{"compound": "Y2ScInN4", "space_group": "R-3m", "method": "GGA-PBE", "directional harmonic mean hole mass ⟨1/mh*⟩⁻¹ [m_e]": 0.554}
{"compound": "HfTi3N4", "space_group": "C2/m", "method": "r²SCAN", "cell volume per atom [A^3/atom]": 10}
{"compound": "NbWS4", "space_group": "P-6m2", "system": "substitutional antimony impurity at the niobium site (SbNb), 1-in-4 replacement", "method": "r²SCAN+rVV10", "mean density of states in a window of roughly ±0.4 eV centred on EF [states/eV per atom]": 0.221}
{"compound": "BaSrTiVO6", "space_group": "Pmmm", "method": "WC", "remark": "doubtful: the smearing may have much effect on the result", "max. atomic spin moment ms [Bohr magnetons]": 0.751}